Calculated properties

Compound; System; Theory; Mean Ni-O bond length [Å]; Mean Ni-N bond length [Å]; Closest approach of fluorine and hydrogen atoms in different molecules [Å]; Closest approach of carbon and hydrogen atoms in different molecules [Å]; Closest approach of fluorine and carbon atoms in different molecules [Å]
solid Ni(tmeda)(C8H4F3O2S)2 (C8H4F3O2S has SMILES O=C(C=C([O-])C(F)(F)F)c1cccs1); P21/c phase, molecular solid, 4 formula units in each primitive cell; rev-vdW-DF2; 2.024; 2.160; 2.35; 2.75; 3.01